When grossite (CaAl4O7) is calculated with HSE06, the formation energy is -3.17 eV/atom. Experimentally, CaAl4O7 (C2/c) has a formation enthalpy of -4023 kJ/mol (monoclinic).